Simulation summary

NiAs-type RhBi in No. 194, (11$\bar{2}$0) face | the study of adsorption in HSE06 (starting from r2SCAN's structures) | DFT-HSE06 adsorption energy of atomic hydrogen -0.66 eV | HSE06 adsorption energy of CO -1.69 eV | HSE06 adsorption energy of H relative to that of CO 1.03 eV
Zr$_5$Sn$_3$N in No. 193, (11$\bar{2}$2) face | the study of adsorption in HSE06 (starting from r2SCAN's structures) | DFT-HSE06 adsorption energy of atomic hydrogen -1.24 eV